Task: estimate the r2SCAN meta-GGA result for RhPt (space group R-3m) (remark: without LO-TO splitting).
Answer: ω_max(Γ) 235 cm^-1

Q: What does PET-OMat-S (machine-learned potential) give for Hf5S4Zr3 (space group Cm, no. 8)?
A: The K0 is 130 GPa.

Task: estimate the PET-MAD-S 1.6 (machine-learned potential) result for Ga4MgO8Zn (space group R3m, no. 160).
Answer: K0 186 GPa

Q: What does r2SCAN+SOC give for AgNaSe6Sr2Y2 (space group Amm2, no. 38)?
A: The reciprocal of the direction-averaged inverse hole effective mass is 0.515 m0.

Task: estimate the HSE06 hybrid DFT result for LaTaO4 (space group C2/m).
Answer: theoretical minimum direct band gap 5.735 eV

Task: estimate the r2SCAN meta-GGA result for Bi2Hf3 (space group R-3m, no. 166) (remark: without LO-TO splitting).
Answer: ω_max(Γ) 157 cm^-1

Q: What does DFT (PBEsol) give for CuRuSnTi (space group I-4m2, no. 119)?
A: The min. optical phonon freq. at Γ (imag. as negative) is 107.4 cm^-1.

Task: estimate the DFT-LDA result for BaCa2Y (space group P4/mmm, no. 123).
Answer: DOS within ~0.2 eV of EF 1.417 states/eV per atom and average band velocity magnitude at EF 1.717 10⁵ m/s

Q: What does TM give for CuIn4Ni (space group P4/mmm, no. 123) (at 1.5 GPa)?
A: The average volume per atom is 19 Å^3/atom.

Q: What does r2SCAN+rVV10 give for CaLa2Te3 (space group P-3m1, no. 164)?
A: The average volume per atom is 33 Å^3/atom.

Q: What does CHGNet 0.3.0 (machine-learned potential) give for BeHg4Se4Te2Zn (space group Cm, no. 8) (at 4 GPa) (remark: without LO-TO splitting)?
A: The ω_max(Γ) is 408 cm^-1.

Q: What does GW (G0W0@r2SCAN) give for AsB5Bi2P2 (space group C2, no. 5) (at 20 GPa)?
A: The theoretical minimum direct band gap is 2.144 eV.

Q: What does HSE06 hybrid DFT give for CuGdO2 (space group P6_3/mmc, no. 194) ((0001) biaxial strain, ε = -2%)?
A: The theoretical bandgap is 3.9 eV.

Q: What does DFT (PBEsol) give for MgSc4Sn4Zn3 (space group Imm2, no. 44)?
A: The average volume per atom is 20 Å^3/atom.

Task: estimate the LAK result for HfSiCSn (space group P3m1) (remark: doubtful: it includes the strain energy of another functional's geometry).
Answer: formation enthalpy 0.6 eV/atom

Task: estimate the PET-OMat-S (machine-learned potential) result for BaHgP2Sr (space group Cmc2_1, no. 36).
Answer: formation enthalpy -0.8 eV/atom